Computed values

- Al3GaP2As2 [Amm2]: HSE06 calculated electronic band gap 1.90 eV
- CsPt2Se3 [R-3m]: HSE06 calculated electronic band gap 1.78 eV
- rhombohedral Pb5Pt6Sn [R32]: HSE06 calculated electronic band gap 0.00 eV
- monoclinic Br4SnSr [P2/m]: M06-HF calculated electronic band gap 7.92 eV
- Tl6WO12 [R-3], on the lattice of Sc6WO12: HSE06 calculated electronic band gap 2.22 eV
- trigonal C8Ge3Sn [P3m1]: r2SCAN calculated electronic band gap 0.00 eV
- rhombohedral AlIn4Sb5 [R3m]: HSE06 calculated electronic band gap 0.61 eV
- tetragonal Na6S2Se [I4/mmm]: r2SCAN+D3(BJ) calculated electronic band gap 2.86 eV